Computed values

amorphous HfO₂ after 0.8 per nm² O-to-2 Cl replacements on the bare surface, recoil ejection of Cl from the surface, T = 0 K, cell area A = 1.19 nm², E_recoil = 7.342 eV, outward and ⊥ surface, Cl bound to 2 substrate Hf atoms, height −0.44 Å relative to the topmost atom, single trajectory; r2SCAN molecular dynamics (remark: the fragment may still share charge with the slab where its flight was stopped; a learned potential made the glass); restoring force on Cl at 8.53 fs 1.97 eV/Å; restoring force on Cl at 17.82 fs 2.14 eV/Å; restoring force on Cl at 26.27 fs 1.86 eV/Å; restoring force on Cl at 37.38 fs 1.50 eV/Å; restoring force on Cl at 49.59 fs 1.15 eV/Å; restoring force on Cl at 62.9 fs 0.85 eV/Å